First-principles data

compound, case, method, remark, result
Ag_3 on α-cristobalite SiO₂(101) with 4.9 F/nm², unreacted with the surface, rev-vdW-DF2, the same calculation in r2SCAN+rVV10 missed its lab check, energy of the heaped or upright form less the flat-lying form 0.02 eV
amorphous In-Ga-Zn oxide (In:Ga:Zn = 1:3:2), "14 O atoms (those within 4 Å of the defect) at an O vacancy holding one H (charge -1; as H on metal; the missing O was bonded to 2 In and 1 Ga; nearest metals In at 1.4 Å, In at 1.8 Å, Ga at 2.3 Å, Zn at 3.4 Å and Zn at 3.4 Å)", r²SCAN, "not checked against measurements; a learned potential made the glass; metals trap two of the electrons, and in HSE06 such forms are almost never as stable as charge +1; without the cell's charged background, about 0.2 eV higher per unit of positive charge", average defect-induced change in the initial-state O 1s binding energy of the same atoms 0.01 eV
initially bare InP(110) surface at HBr coverage of 4.1 nm⁻², "removal of one surface atom as PBr3(g), 1.47 nm² cell", r²SCAN+rVV10, not checked against measurements; an upper bound, "removal energy of the most easily removed site found, with surface species providing any ligands 6.27 eV"
S substituting for Co at the coincidence interface of Si-terminated CoSi2(111) with Ru(0001), "substituting for Co 1.4 Å from the interface plane, one solute atom per 0.86 nm², matched at 7:13 surface cells, rotated by 5.2°, Ru strained by 2% and 2%", r²SCAN, "not checked against measurements; an idealized interface, with no sites tried inside the Ru", "segregation energy E_seg (zero: solute substituting in bulk CoSi₂, negative: bound) 0.47 eV"
non-crystalline HfO₂ with 6.7 surface OH groups per square nanometer, "methoxo(methyl)bis(methylcyclopentadienyl)hafnium adsorbed on a full inhibitor layer of butylphosphonic acid (bound by BuPO3H2 + OH* → PC4H10O3* + H2O; 3.3 per nm²), 1.19 nm² cell", r²SCAN+rVV10, one patch of a glass that a learned potential made, "smallest separation between an O atom of the molecule and an H atom of an inhibitor 2.47 Å; vertical position of the precursor's Hf atom relative to the topmost non-hydrogen atom of the unperturbed layer, positive above 2.0 Å; Q_Bader(adsorbate) 0.02 e"
amorphous Co80Si20, "melt-quenched, begun with parallel moments", PBEsol, a learned potential made the glass, density 8.26 g/cm^3
a-InGaZnO₄ (cooled at 3 K/ps) with interstitial O, "charge 0, as a peroxide ion, with O bonded to Ga at 1.93 Å, Ga at 1.94 Å, and O bonded to In at 2.25 Å, Zn at 2.38 Å", r²SCAN, a learned potential made the glass, O–O bond length 1.486 Å; highest harmonic frequency from a partial Hessian of the defect atoms only 865 1/cm; mean atoms-in-molecules (AIM) charge of that oxygen -0.72 e
cyclo[C(C)CCHCHCHCH] adsorbed on Mo(110), -, rev-vdW-DF2, this method missed its lab check, ΔE_form (ref. CH₄(g) and H₂(g)) 6.01 eV
non-crystalline Al₂O₃ with 7.2 surface OH groups per square nanometer, "reaction Mo(CO)6 → Mo(CO)5* + CO at a full inhibitor layer of benzenethiol (bound by PhSH + OH* → C6H5S* + H2O; 2.7 per nm²), 1.11 nm² cell, gas at 10 Pa", transition-state theory on r²SCAN+rVV10, not checked against measurements; an unconfirmed saddle; one patch of a glass that a learned potential made; the slab has a lower form; with estimated vibrations, "log10 of net reaction events per site per second at 150 °C, disregarding competing reactions -22.1; log10 of net reaction events per site per second at 250 °C, disregarding competing reactions -17.9; log10 of net reaction events per site per second at 350 °C, disregarding competing reactions -15.1"
AlMe2Cl adsorbed on bare hexagonal La2O3(0001), "coverage 0.83 per nm², intact", RPA+rSE@PBEsol//r²SCAN+rVV10, "not checked against measurements; counts from the monomer, though the vapour can be largely dimers", adsorption energy (negative if bound) -2.66 eV
wurtzite GaN with 8.33% Dy on the cation sublattice, "stress-free, one quasi-random Ga44Dy4N48 cell", LDA, the same calculation in r2SCAN+rVV10 missed its lab check, "electronic dielectric constant in the basal plane 5.92; extraordinary component of the high-frequency dielectric tensor, E ∥ c 6.08"
an isolated pair of neutral Cs atoms, lowest electronic state found, scalar-relativistic r²SCAN, -, energy of the highest occupied orbital at an internuclear distance of 0.35 Å -4.63 eV; energy of the highest occupied orbital at an internuclear distance of 0.4 Å -4.29 eV; energy of the highest occupied orbital at an internuclear distance of 0.45 Å -5.77 eV; energy of the highest occupied orbital at an internuclear distance of 0.5 Å -8.15 eV; energy of the highest occupied orbital at an internuclear distance of 0.6 Å -5.57 eV; energy of the highest occupied orbital at an internuclear distance of 0.7 Å -4.41 eV